formula & system & method & remark & electron barrier Φe at the interface with negative bound polarization charge [eV] & Schottky barrier for electrons ΦBn (P toward the contact) [eV] & hole barrier height for polarization directed away from the interface [eV] & hole Schottky barrier height with polarization pointing toward the interface [eV] \\
\hline
a shorted capacitor of wurtzite GaN (0001) between Al(111) electrodes & 8 cation planes thick, fcc Al strained to fit the film, single domain & r2SCAN+rVV10 & the same calculation in HSE06 missed its lab check; an electrode reconstructed; an interface reacted; sensitive to the k-mesh; in GaN, electron barriers came out too high and hole barriers too low & 0.64 & 0.82 & 1.69 & 1.51 \\
a shorted capacitor of wurtzite Al0.86Sc0.14N (0001) between Pt(111) electrodes & 8 cation planes thick, ordered alloy with zigzag chains of the rarer cation, fcc Pt strained to fit the film, abrupt single-domain model & PBEsol on r2SCAN+rVV10 geometries & the same calculation in HSE06 missed its lab check & 2.10 & 2.31 & 1.33 & 1.12 \\